{"compound": "clean Cu(110)", "system": "full inhibitor layer of (dimethylamino)trimethylsilane (bound by SiMe3(NMe2) → SiC5H14N* + ½ H2), A = 1.08 nm², θ = 1.9 molecules nm⁻²", "method": "r²SCAN+rVV10", "average carbon–copper distance for the bonds that attach the adsorbate to the surface [angstrom]": 2.09, "average nitrogen–copper distance for the bonds that attach the adsorbate to the surface [angstrom]": 2.10, "average Bader charge on each molecule's largest adsorbed fragment [e]": -0.40, "change in surface dipole moment per simulation cell from the uninhibited surface (positive when its positive end faces outward) [e Å]": 0.75}
{"compound": "beta-Si₃N₄", "system": "interstitial N, charge 0, spin 1/2, about Cs symmetry, nucleus: Si with 5 N at 1.74 to 1.83 Å, 1.83 Å from the atom with the most spin", "method": "DD-PBE0 on HSE06 geometries", "remark": "the isotropic part lacks core polarization", "isotropic HFCC of ²⁹Si [MHz]": 10.6, "axial spin-dipolar term b of the ²⁹Si A-tensor (A∥ = a_iso + 2b) [MHz]": 0.83}
{"compound": "BI/Mo(321) adsorption system", "method": "RPBE//rev-vdW-DF2", "remark": "the same calculation in rev-vdW-DF2 missed its lab check; some starts fell apart, so it may be short-lived", "formation energy relative to BH₃(g), HI(g) and H₂(g) [eV]": -1.88}
{"compound": "gas-phase dissociation BH2(SMe)⁺ → BH2⁺ + SMe", "method": "ωB97M-V//ωB97X-D3(BJ)", "remark": "not checked against measurements", "0 K dissociation energy [eV]": 3.29}
{"compound": "GaN(0001)–Al₂SiO₅ interface structure", "system": "mean line of the regular N atoms inside the GaN in a stack", "method": "r²SCAN ΔSCF on HSE06 geometries", "remark": "one small model of the interface", "energy separation between the N 1s core level and the GaN VBM, after calibration to one experimental XPS peak [eV]": 395.72}
{"compound": "an isolated pair of neutral Be and Ir atoms", "system": "lowest electronic state found, the interaction energy over the bare nuclei's repulsion", "method": "scalar-relativistic r²SCAN", "remark": "not checked against measurements; lacks spin-orbit coupling, which matters here", "interatomic screening function at 0.7 Å separation": 0.0251, "interatomic screening function at 0.8 Å separation": 0.0170, "interatomic screening function at 0.9 Å separation": 0.0114, "interatomic screening function at 1 Å separation": 0.00762, "interatomic screening function at 1.1 Å separation": 0.00502, "interatomic screening function at 1.2 Å separation": 0.00323}
{"compound": "hydroxylated (001) surface of monoclinic HfO₂ with 7.6 bridging OH groups per nm²", "system": "O atom (in C2H3O2; bonded to C, and to Hf of the surface) of reacted acetic acid (split into C2H3O2 (on Hf) and H (on O)), θ = 0.95 nm⁻²", "method": "PBEsol ΔSCF on r²SCAN+rVV10 geometries", "remark": "its lab check passed, but had no case like this; other products may be lower", "binding energy Eb of the oxygen 1s level with respect to the vacuum level of the surface without adsorbates (calibrated to one measured line) [eV]": 536.83, "ΔBE(O 1s) vs. the substrate peak [eV]": 1.42}
{"compound": "clean W(100)", "system": "one impact of a neutral 25 eV He atom, incidence along the surface normal, impact parameter 1.08 Å with respect to first-layer W and 1.44 Å with respect to W at 1.5 Å depth, surface temperature 0 K, depth counted downward from the top host atom", "method": "r²SCAN molecular dynamics", "remark": "one trajectory, not a mean", "projectile depth after 12.4 fs [angstrom]": 0.37, "projectile depth after 15.1 fs [angstrom]": 0.72, "projectile depth after 19.1 fs [angstrom]": 0.47, "projectile depth after 20.6 fs [angstrom]": 0.52, "projectile depth after 28.7 fs [angstrom]": -0.03, "projectile depth after 33.5 fs [angstrom]": -1.29}